Within r²SCAN molecular dynamics, the recoil ejection of GeCl2 from the surface of initially bare Ge(100), with buckled dimers (p(2×2)), then modified (added Cl: 12.5 per nm²) (kick along the outward normal to the group GeCl2 as a whole, which has 2 Ge-Ge bonds to the surface and whose Ge lies 1.46 Å below the highest atom, 1.28 nm² cell at 0 K, one trajectory after a recoil of 3.313 eV) is found to have a magnetization integrated over the atomic spheres of the GeCl₂ at 24.79 fs of 0.00 μB, a magnetization integrated over the atomic spheres of the GeCl₂ at 56.02 fs of 0.00 μB, a magnetization integrated over the atomic spheres of the GeCl₂ at 96.21 fs of 0.00 μB, a magnetization integrated over the atomic spheres of the GeCl₂ at 149.79 fs of 0.16 μB, a magnetization integrated over the atomic spheres of the GeCl₂ at 216.77 fs of 0.10 μB and a magnetization integrated over the atomic spheres of the GeCl₂ at 297.15 fs of 0.08 μB.